With r²SCAN, we obtain for ZnCdSe2 [P3m1, trigonal] (+2.4% biaxial strain parallel to (0001)) a hole mass (harmonic mean over directions) of 0.295 m_e.